- stannite CuZn2InS4 (space group I-42m), electrons: r2SCAN + spin-orbit coupling Seebeck coefficient α for a doping density of 1e+18/cm³ at room temperature -267 uV/K, Seebeck coefficient α for a doping density of 1e+19/cm³ at room temperature -104 uV/K, Seebeck coefficient α for a doping density of 1e+20/cm³ at room temperature -29 uV/K
- orthorhombic magnesium chromium nitride (Mg3CrN4) (space group Pmn21), electrons: HSE06 + spin-orbit coupling Seebeck coefficient α for a doping density of 1e+18/cm³ at room temperature -720 uV/K, Seebeck coefficient α for a doping density of 1e+19/cm³ at room temperature -522 uV/K, Seebeck coefficient α for a doping density of 1e+20/cm³ at room temperature -326 uV/K, Seebeck coefficient α for a doping density of 1e+21/cm³ at room temperature -143 uV/K
- tetragonal mercury cadmium zinc sulfide (Hg2CdZnS4) (space group I-42m), electrons: HSE06 + spin-orbit coupling Seebeck coefficient α for a doping density of 1e+18/cm³ at room temperature -236 uV/K, Seebeck coefficient α for a doping density of 1e+19/cm³ at room temperature -84 uV/K, Seebeck coefficient α for a doping density of 1e+20/cm³ at room temperature -23 uV/K
- CdI2-type NiO2, electrons: HSE06 + spin-orbit coupling Seebeck coefficient α for a doping density of 1e+18/cm³ at room temperature -627 uV/K, Seebeck coefficient α for a doping density of 1e+19/cm³ at room temperature -430 uV/K, Seebeck coefficient α for a doping density of 1e+20/cm³ at room temperature -237 uV/K, Seebeck coefficient α for a doping density of 1e+21/cm³ at room temperature -88 uV/K
- orthorhombic Ca2S4Si (space group Pnma), holes: r2SCAN + spin-orbit coupling Seebeck coefficient α for a doping density of 1e+18/cm³ at room temperature 609 uV/K, Seebeck coefficient α for a doping density of 1e+19/cm³ at room temperature 410 uV/K, Seebeck coefficient α for a doping density of 1e+20/cm³ at room temperature 214 uV/K, Seebeck coefficient α for a doping density of 1e+21/cm³ at room temperature 50 uV/K
- cubic Li-Mg-Tl compound LiMg2Tl (space group Fm-3m), electrons: r2SCAN + spin-orbit coupling (remark: The undoped crystal's own electrons and holes change the coefficient by 10 μV/K or more up to 10²¹ per cm³ at 300 K, up to 10²¹ at 600 K and up to 10²¹ at 900 K, and the second set's often at heavier doping and lower temperature too. Those values hang on the overlap, and on giving electrons and holes the same relaxation time. r2SCAN can close a real gap. HSE06 gives these bands no gap) Seebeck coefficient α for a doping density of 1e+18/cm³ at room temperature -5 uV/K, Seebeck coefficient α for a doping density of 1e+19/cm³ at room temperature -5 uV/K, Seebeck coefficient α for a doping density of 1e+20/cm³ at room temperature -5 uV/K, Seebeck coefficient α for a doping density of 1e+21/cm³ at room temperature -8 uV/K
- orthorhombic NaTaO3 (space group Pnma), electrons: HSE06 + spin-orbit coupling Seebeck coefficient α for a doping density of 1e+18/cm³ at room temperature -481 uV/K, Seebeck coefficient α for a doping density of 1e+19/cm³ at room temperature -294 uV/K, Seebeck coefficient α for a doping density of 1e+20/cm³ at room temperature -153 uV/K, Seebeck coefficient α for a doping density of 1e+21/cm³ at room temperature -65 uV/K
- monoclinic SSc4Se5 (space group C2/m), electrons: HSE06 + spin-orbit coupling Seebeck coefficient α for a doping density of 1e+18/cm³ at room temperature -482 uV/K, Seebeck coefficient α for a doping density of 1e+19/cm³ at room temperature -284 uV/K, Seebeck coefficient α for a doping density of 1e+20/cm³ at room temperature -94 uV/K
- β-Ca2O4Si (space group P21/c), electrons: r2SCAN + spin-orbit coupling Seebeck coefficient α for a doping density of 1e+18/cm³ at room temperature -409 uV/K, Seebeck coefficient α for a doping density of 1e+19/cm³ at room temperature -218 uV/K, Seebeck coefficient α for a doping density of 1e+20/cm³ at room temperature -71 uV/K
- monoclinic calcium bismuth oxide (CaBi2O4) (space group C2/c), electrons: hybrid DFT (HSE06) Seebeck coefficient α for a doping density of 1e+18/cm³ at room temperature -502 uV/K, Seebeck coefficient α for a doping density of 1e+19/cm³ at room temperature -308 uV/K, Seebeck coefficient α for a doping density of 1e+20/cm³ at room temperature -151 uV/K, Seebeck coefficient α for a doping density of 1e+21/cm³ at room temperature -52 uV/K
- monoclinic cadmium beryllium selenide (CdBeSe2) (space group Cm), holes: r2SCAN + spin-orbit coupling Seebeck coefficient α for a doping density of 1e+18/cm³ at room temperature 462 uV/K, Seebeck coefficient α for a doping density of 1e+19/cm³ at room temperature 270 uV/K, Seebeck coefficient α for a doping density of 1e+20/cm³ at room temperature 115 uV/K, Seebeck coefficient α for a doping density of 1e+21/cm³ at room temperature 35 uV/K
- augelite Al2H3O7P, holes: r2SCAN + spin-orbit coupling Seebeck coefficient α for a doping density of 1e+18/cm³ at room temperature 713 uV/K, Seebeck coefficient α for a doping density of 1e+19/cm³ at room temperature 515 uV/K, Seebeck coefficient α for a doping density of 1e+20/cm³ at room temperature 318 uV/K, Seebeck coefficient α for a doping density of 1e+21/cm³ at room temperature 130 uV/K
- orthorhombic calcium oxide (CaO2) (space group Immm), holes: r2SCAN + spin-orbit coupling Seebeck coefficient α for a doping density of 1e+18/cm³ at room temperature 605 uV/K, Seebeck coefficient α for a doping density of 1e+19/cm³ at room temperature 407 uV/K, Seebeck coefficient α for a doping density of 1e+20/cm³ at room temperature 217 uV/K, Seebeck coefficient α for a doping density of 1e+21/cm³ at room temperature 76 uV/K
- monoclinic F6KRb2Y, electrons: r2SCAN + spin-orbit coupling Seebeck coefficient α for a doping density of 1e+18/cm³ at room temperature -414 uV/K, Seebeck coefficient α for a doping density of 1e+19/cm³ at room temperature -223 uV/K, Seebeck coefficient α for a doping density of 1e+20/cm³ at room temperature -73 uV/K
- delafossite CuN2Ta (space group R-3m), holes: r2SCAN + spin-orbit coupling (remark: The undoped crystal's own electrons and holes change the coefficient by 10 μV/K or more up to 10¹⁸ per cm³ at 600 K and up to 10¹⁹ at 900 K, and the second set's often at heavier doping and lower temperature too. Those values hang on the gap, and on giving electrons and holes the same relaxation time. r2SCAN usually makes a gap too narrow. HSE06 gives these bands a gap of 1.45 eV) Seebeck coefficient α for a doping density of 1e+18/cm³ at room temperature 366 uV/K, Seebeck coefficient α for a doping density of 1e+19/cm³ at room temperature 182 uV/K, Seebeck coefficient α for a doping density of 1e+20/cm³ at room temperature 84 uV/K, Seebeck coefficient α for a doping density of 1e+21/cm³ at room temperature 85 uV/K
- tetragonal cesium zinc hydride (Cs3ZnH5) (space group I4/mcm), electrons: HSE06 + spin-orbit coupling Seebeck coefficient α for a doping density of 1e+18/cm³ at room temperature -575 uV/K, Seebeck coefficient α for a doping density of 1e+19/cm³ at room temperature -377 uV/K, Seebeck coefficient α for a doping density of 1e+20/cm³ at room temperature -182 uV/K, Seebeck coefficient α for a doping density of 1e+21/cm³ at room temperature -52 uV/K
- monoclinic In3S6Sb (space group P21/m), electrons: HSE06 + spin-orbit coupling Seebeck coefficient α for a doping density of 1e+18/cm³ at room temperature -542 uV/K, Seebeck coefficient α for a doping density of 1e+19/cm³ at room temperature -345 uV/K, Seebeck coefficient α for a doping density of 1e+20/cm³ at room temperature -155 uV/K, Seebeck coefficient α for a doping density of 1e+21/cm³ at room temperature -47 uV/K
- cubic ITl, electrons: HSE06 + spin-orbit coupling Seebeck coefficient α for a doping density of 1e+18/cm³ at room temperature -322 uV/K, Seebeck coefficient α for a doping density of 1e+19/cm³ at room temperature -142 uV/K, Seebeck coefficient α for a doping density of 1e+20/cm³ at room temperature -39 uV/K
- TiSiO4 (space group F-43m), electrons: r2SCAN + spin-orbit coupling Seebeck coefficient α for a doping density of 1e+18/cm³ at room temperature -754 uV/K, Seebeck coefficient α for a doping density of 1e+19/cm³ at room temperature -556 uV/K, Seebeck coefficient α for a doping density of 1e+20/cm³ at room temperature -358 uV/K, Seebeck coefficient α for a doping density of 1e+21/cm³ at room temperature -171 uV/K
- Sr(BH4)2 (space group Pbcn), holes: HSE06 + spin-orbit coupling Seebeck coefficient α for a doping density of 1e+18/cm³ at room temperature 546 uV/K, Seebeck coefficient α for a doping density of 1e+19/cm³ at room temperature 350 uV/K, Seebeck coefficient α for a doping density of 1e+20/cm³ at room temperature 178 uV/K, Seebeck coefficient α for a doping density of 1e+21/cm³ at room temperature 85 uV/K
- Na2CN2 (space group C2/m), electrons: HSE06 + spin-orbit coupling Seebeck coefficient α for a doping density of 1e+18/cm³ at room temperature -448 uV/K, Seebeck coefficient α for a doping density of 1e+19/cm³ at room temperature -254 uV/K, Seebeck coefficient α for a doping density of 1e+20/cm³ at room temperature -93 uV/K, Seebeck coefficient α for a doping density of 1e+21/cm³ at room temperature -22 uV/K
- BGeLaO5 stillwellite (space group P31), electrons: r2SCAN + spin-orbit coupling Seebeck coefficient α for a doping density of 1e+18/cm³ at room temperature -433 uV/K, Seebeck coefficient α for a doping density of 1e+19/cm³ at room temperature -240 uV/K, Seebeck coefficient α for a doping density of 1e+20/cm³ at room temperature -80 uV/K, Seebeck coefficient α for a doping density of 1e+21/cm³ at room temperature 9 uV/K
- rhombohedral magnesium platinum fluoride (MgPtF6) (space group R-3), electrons: r2SCAN + spin-orbit coupling (remark: The electrons are so heavy that they may hop rather than move in bands, which the calculation assumes) Seebeck coefficient α for a doping density of 1e+18/cm³ at room temperature -780 uV/K, Seebeck coefficient α for a doping density of 1e+19/cm³ at room temperature -582 uV/K, Seebeck coefficient α for a doping density of 1e+20/cm³ at room temperature -384 uV/K, Seebeck coefficient α for a doping density of 1e+21/cm³ at room temperature -191 uV/K
- rhombohedral indium telluride (In7Te10) (space group R32), electrons: r2SCAN + spin-orbit coupling (remark: The undoped crystal's own electrons and holes change the coefficient by 10 μV/K or more up to 10¹⁸ per cm³ at 900 K, and the second set's often at heavier doping and lower temperature too. Those values hang on the gap, and on giving electrons and holes the same relaxation time. r2SCAN usually makes a gap too narrow. In the DFT code and without spin-orbit coupling, HSE06 gives these bands a gap of 1.72 eV) Seebeck coefficient α for a doping density of 1e+18/cm³ at room temperature -601 uV/K, Seebeck coefficient α for a doping density of 1e+19/cm³ at room temperature -404 uV/K, Seebeck coefficient α for a doping density of 1e+20/cm³ at room temperature -215 uV/K, Seebeck coefficient α for a doping density of 1e+21/cm³ at room temperature -53 uV/K